First-principles data

- Cl-terminated (-111) surface of monoclinic HfO2 with 9.2 Cl atoms per nm², reaction Hf(dmae)2* + 2 Cl* → Hf vacancy + HfCl2(dmae)2(g) (dmae = 2-dimethylaminoethoxide) at a top Hf atom (originally bonded to 4 O and 3 Cl), 1.31 nm^2 surface supercell: RPBE//r²SCAN+rVV10 (remark: not checked against measurements; includes the strain of a crowded layer; may include a rearrangement of the surface) energy required for desorption of the etch product -0.30 eV
- fivefold-coordinated site on the α-AlF3 (01-12) surface, reaction Al(py)2* + 3 F* → Al vacancy + AlF3(py)2(g) (py = pyridine) at a top Al atom (originally bonded to 5 F), 1.92 nm^2 surface supercell: HSE06-D3(BJ)//r²SCAN+rVV10 (remark: not checked against measurements; a state may be metastable) energy required for desorption of the etch product 3.85 eV
- fluorine-passivated α-Al2O3(0001) with 15.3 fluorine atoms per nm², reaction AlCl3* → Al vacancy + AlCl3(g) at a top Al atom (originally bonded to 3 O and 3 F), 1.37 nm^2 surface supercell: ωB97M-V//r²SCAN+rVV10 (remark: not checked against measurements; a state may be metastable) energy required for desorption of the etch product 1.68 eV